| Formula | Space group | Method | Heat of formation [eV/atom] |
|---|---|---|---|
| hexagonal TaHf₂N₃ | P6₃/mmc, hexagonal | DFT (r2SCAN) | -1.6 |
| CsCrF3 | P4/mbm | r2SCAN+U | -2.9 |